Computed values

[PBE+U] Fe₃MgGe₂O₈ [C2/m, No. 12]: magnetization M = 0.00 μB per atom
[GGA-PBEsol] CaMn₂SbBi [P3m1, No. 156], +0.8% uniaxial strain along [11-20]: magnetization M = 0.00 μB per atom